Simulation summary

[PET-OMAD-S (machine-learned potential)] orthorhombic lithium silver gold bromide Li8AgAuBr6 (Immm, no. 71): compression modulus = 27 GPa
[DFT-LDA] BaCuO2 (P4/nmm) (remark: doubtful): volume = 14.0 Å^3/atom